Calculated properties

Compound & Space group & Case & Functional & Electron affinity χ [eV] \\
\hline
TeSe₂ & R-3m & two-dimensional (2D) nanosheet, layer count 1 & HISS & 5.0 \\